Compound & Symmetry & Functional & Result \\
\hline
Ba5ZnIn4 & P4/mmm & r²SCAN & imaginary part of the dielectric constant due to interband transitions at 3 eV 3.5; imaginary part of the dielectric constant due to interband transitions at 5 eV 3.5 \\
Y3Ir2Si3 & Cmcm & r²SCAN & Drude plasma frequency 2.18 eV; √⟨v_F²⟩ 2.74 ×10⁵ m/s; λ × ρ0 29.7 ×10⁻¹⁶ Ω m²; lowest plasma frequency ωp 1.74 eV; plasma frequency along the direction where it is highest 2.71 eV; ρ × λ (best axis) 20.0 ×10⁻¹⁶ Ω m² \\
orthorhombic Nd₂Co₂Al & Immm, #71 & r²SCAN & bandwidth of hyperbolic dispersion 0.00 eV; average interband ε₂ between 800 and 2500 nm 36 \\
monoclinic Sr₂AlGeP & P2₁/m, #11 & r²SCAN+rVV10 & atomic volume 28.4 A^3/atom \\
Nb3Zn3C & Fd-3m & r²SCAN & atomic volume 14.4 A^3/atom \\
tetragonal Pd₄Sn₃ & I4/mmm, #139 & r²SCAN & closest Pd–Sn contact distance 2.73 Å \\
orthorhombic antimony sulfoiodide (SbSI) & Pnma, #62 & r²SCAN+rVV10 & average atomic basin volume of antimony from Bader analysis 23.8 Å^3; average atomic basin volume of sulfur from Bader analysis 29.8 Å^3; average atomic basin volume of iodine from Bader analysis 44.4 Å^3 \\
Tb₃Fe₅O₁₂ garnet & - & r²SCAN+U & main component Vzz of the EFG tensor at O 3.13 ×10²¹ V/m²; quadrupole asymmetry parameter for oxygen 0.72; abs(CQ) for O 1.94 MHz; max. NQR freq. (O) 0.536 MHz \\